Computed values

We ran r²SCAN+rVV10 on the reaction [C2H3O2]* + Hf(NMe2)4 → NMe2* + [C2H3O2]Hf(NMe2)3* (Hf(NMe2)4 = tetrakis(dimethylamido)hafnium) at a full inhibitor layer of acetic acid (bound by AcOH + OH* → C2H3O2* + H2O; 4.1 per nm²) on amorphous MoO3 with 4.1 OH per nm² (a model of molybdenum's native oxide) (1.46 nm² cell) (remark: not checked against measurements; a lower path may exist; from a constrained structure, not a true saddle; includes a rearrangement of the surface; one patch of a glass that a learned potential made; the reference layer relaxed to a lower form) and found that its activation energy from the adsorbed state is 0.38 eV. We ran CCSD(T) with measured sublimation enthalpies and rev-vdW-DF2's formation energy of the solid on the overall reaction Ni(CO)4(g) + 2 SiH3CH3(g) = NiSi2(s) + 4 CO(g) + 2 H2(g) + 2 CH4(g) and found that its ΔHr at 298 K is -0.15 eV. When a C atom (in C2H5; bonded to 3 H and C, and to Ti of the surface) of reacted GaEt3 (split into C4H10Ga (on Si and Ti) and C2H5 (on Si and Ti)) on bare C54-TiSi2(001) (coverage 0.64 per nm²) is calculated with r²SCAN ΔSCF on r²SCAN+rVV10 geometries (remark: not checked against measurements; the thin slab distorts; the surface is metastable, as it has a lower form; other products may be lower), the shift in carbon 1s binding energy from that of C bonded to 3 H and C in triethylgallium (TEG) vapor, once the pre-adsorption surface work function is added is -1.24 eV, the initial-state part of the C 1s shift (relative to C bonded to 3 H and C in gaseous GaEt3, after adding the adsorbate-free surface's work function) is 1.17 eV and the final-state (screening) part of the C 1s shift (relative to C bonded to 3 H and C in gaseous GaEt3, after adding the adsorbate-free surface's work function) is -2.41 eV. We ran TASK on r²SCAN geometries on R3m InGaZnO4 with 25% of the Ga atoms replaced by Sn (3.1×10²¹ cm⁻³) (crystal with separate Ga and Zn layers, neutral dopants in a periodic supercell, undoped r2SCAN lattice parameters, without SOC) (remark: not checked against measurements) and found that its n/ND is 1. We ran r²SCAN on wurtzite Al0.75Sc0.25N with Zr on 6.25% of the cation sites and compensating vacancies on 2.08% of the cation sites ((0001) film at +2% biaxial strain, one quasi-random Al32Sc12Zr3N48 cell, single domain) (remark: the same calculation in r2SCAN+rVV10 missed its lab check; functionals disagree widely) and found that its substrate-clamped piezoelectric constant d33,f in the out-of-plane direction is 17.53 pm/V. We ran r²SCAN on sphalerite-structure Al0.67Sc0.33N:(Ca,Hf) with 2.08 at.% Ca and 2.08 at.% Hf relative to all cations (zero external stress, random alloy modelled by one Al30Sc16HfCaN48 SQS) (remark: not checked against measurements) and found that its unit-cell edge length a is 4.567 Å. When interstitial Cl in amorphous In-Ga-Zn oxide (In:Ga:Zn = 2:3:1) (charge -1, as a chloride ion, with Cl bonded to In at 2.54 Å, Ga at 2.56 Å) is calculated with r²SCAN (remark: a learned potential made the glass), the harmonic frequency of the defect's highest localized mode with the host clamped is 250 cm⁻¹ and the atoms-in-molecules (AIM) charge on that chlorine atom is -0.67 e. When the reaction Si-O + NH3 → Si-NH2 + H-O of one molecule with one Si-O bond in Si32P4O74 supercell representing PSG with Si/P = 8 (one 1.6 Å bond taken as typical, in a 161° Si–O–Si linkage with 4 O on the attacked Si and 2 Si on the leaving-group O, reactant state with the molecule nearby) is calculated with r²SCAN+rVV10 (remark: the glass is a bond-switching model), the Si(attacked)–O(leaving) distance is 1.61 Å, the Si(attacked)–N(molecule) distance is 4.01 Å, the internuclear distance r from the transferred H to the N of the attacking molecule is 1.02 Å and the distance between the leaving O and the transferred H is 4.53 Å.